Calculated properties

Within r2SCAN, L12 Sn3La (Pm-3m) (lattice fixed to that of LaPb3) is found to have a density of states within about 0.2 eV of the Fermi level of 0.615 states/eV per atom.